Simulation summary

formula	case	method	F_restoring on GeH at t = 12.76 fs [eV/Å]	F_restoring on GeH at t = 25.32 fs [eV/Å]	F_restoring on GeH at t = 42.85 fs [eV/Å]	F_restoring on GeH at t = 62.13 fs [eV/Å]	F_restoring on GeH at t = 87.62 fs [eV/Å]	F_restoring on GeH at t = 119.79 fs [eV/Å]
Si0.5Ge0.5(100)-(2×1), with one H on each dimer atom	recoil ejection of GeH from the surface, kick 25° from the outward normal at a random open azimuth to the group GeH as a whole, which has 2 Ge-Ge and 1 Ge-Si bonds to the surface and whose Ge lies 1.45 Å below the highest atom, 1.22 nm² cell at 0 K, one trajectory after a recoil of 8.49 eV	r²SCAN molecular dynamics	2.92	3.73	2.32	1.83	1.49	0.38